Simulation summary

MoTaS2Te2 in P3m1, Se_S (site 2 of 4), substitution level 1/12; r2SCAN+rVV10; DOS within ~0.4 eV of E_F 0.397 states/eV per atom; spin polarisation near the Fermi level -10.92 %; total spin magnetic moment of the cell 4.278 Bohr magnetons; largest on-site spin moment 0.344 Bohr magnetons
PdZr2Ge2 in P4/mbm, V_Ge^{0}, supercell size: 30 atoms; PBEsol; DOS within ~0.4 eV of E_F 0.556 states/eV per atom
Al4NiRh2 in R-3m; TASK; DOS within ~0.4 eV of E_F 0.279 states/eV per atom
Nb5Se4 in I4/m, Ce substituting for Nb (12-fold site), 1 in 15; PBEsol+U+SOC; DOS within ~0.4 eV of E_F 0.669 states/eV per atom
Nb3Te in Pm-3n, Sc substituting for Nb, 1 in 24; HSE06; DOS within ~0.4 eV of E_F 0.383 states/eV per atom
Cu7Ge in Fm-3m, neutral Ge-on-Cu antisite (next to 12 Cu), 32-atom cell; OFR2; DOS within ~0.4 eV of E_F 0.312 states/eV per atom
ScCoPdZn in F-43m, neutral Sc vacancy, 32-atom cell; HSE06; DOS within ~0.4 eV of E_F 0.270 states/eV per atom
Sn5InAu4 in C2/m; r2SCAN; DOS within ~0.4 eV of E_F 0.367 states/eV per atom
Pt2Cu3 in Pm, neutral Cu vacancy (site 5 of 6), 30-atom cell; HSE06; DOS within ~0.4 eV of E_F 0.364 states/eV per atom
TaSi2 in P3212, K substituting for Ta, 1 in 9; PBEsol; DOS within ~0.4 eV of E_F 0.292 states/eV per atom
Ag8As in I4/mmm, Zn_Ag (next to 11 Ag and 1 As), substitution level 1/24; HISS; DOS within ~0.4 eV of E_F 0.251 states/eV per atom
In3Pd4Mg2 in P-3m1, Au_Pd (14-fold site), substitution level 1/16; HSE03; DOS within ~0.4 eV of E_F 0.293 states/eV per atom
PtY2N2 in I4/mmm, C_N, substitution level 1/10; PBEsol; DOS within ~0.4 eV of E_F 0.267 states/eV per atom
Ga5MoHf2 in I4/mmm, V_Ga^{0} (next to 6 Ga, 4 Hf and 2 Mo), supercell size: 32 atoms; r2SCAN; DOS within ~0.4 eV of E_F 0.458 states/eV per atom
Mg3Y4Ga in P4/mmm, Ag substituting for Mg (next to 6 Mg and 8 Y), 1 in 12; optB88-vdW; DOS within ~0.4 eV of E_F 0.912 states/eV per atom
Ga3InAsSb3 in R3m, H_i^{0}, supercell size: 32 atoms; HISS; DOS within ~0.4 eV of E_F 0.091 states/eV per atom
IrFeTi2 in P4/mmm; r2SCAN; DOS within ~0.4 eV of E_F 0.571 states/eV per atom; spin polarisation near the Fermi level 28.73 %; largest on-site spin moment 1.764 Bohr magnetons
SnZn6Ag6 in C2/m, B_i^{0}, supercell size: 26 atoms; HISS; DOS within ~0.4 eV of E_F 0.202 states/eV per atom
ScAg3Zn8 in P3m1; r2SCAN-L; DOS within ~0.4 eV of E_F 0.355 states/eV per atom
Al2NiRhLa in Cmme, Cu_Rh, substitution level 1/6; r2SCAN; DOS within ~0.4 eV of E_F 0.639 states/eV per atom
SnSiGe2 in P3m1, Bi_Sn (next to 4 Ge), 12.5% Bi doping; revTPSS; DOS within ~0.4 eV of E_F 0.176 states/eV per atom
GaMg8 in I4/mmm; optPBE-vdW; DOS within ~0.4 eV of E_F 0.398 states/eV per atom
Hf2Nb2CN3 in P4/mmm, Zr substituting for Hf (next to 6 N), 1 in 8; PBEsol; DOS within ~0.4 eV of E_F 0.402 states/eV per atom
Mg5Pd4In4 in P-1; mBEEF; DOS within ~0.4 eV of E_F 0.259 states/eV per atom
La2Rh4Ge3Si in P-4m2, neutral Ge-on-Si antisite, 40-atom cell; PBEsol; DOS within ~0.4 eV of E_F 0.607 states/eV per atom
Ta5As2P3 in P-6m2, V_Ta^{0} (site 3 of 3), supercell size: 30 atoms; r2SCAN; DOS within ~0.4 eV of E_F 0.444 states/eV per atom
TaNi in P4/nmm; r2SCAN+rVV10; DOS within ~0.4 eV of E_F 0.499 states/eV per atom
Cr3Si-type PtNb3; r2SCAN+SOC; DOS within ~0.4 eV of E_F 1.049 states/eV per atom
Zn2Ni4Ti3Hf3 in I4/mmm; GAM; DOS within ~0.4 eV of E_F 1.192 states/eV per atom
PtCo2Hf5 in Fmmm; PBEsol; DOS within ~0.4 eV of E_F 1.060 states/eV per atom
Ga6N5Sb in Pm; rev-vdW-DF2; DOS within ~0.4 eV of E_F 0.118 states/eV per atom
Ni13V2 in P-1, Vac_V^{0}, supercell size: 30 atoms; PBEsol; DOS within ~0.4 eV of E_F 1.473 states/eV per atom; spin polarisation near the Fermi level -18.21 %; total spin magnetic moment of the cell 4.79 Bohr magnetons; largest on-site spin moment 0.427 Bohr magnetons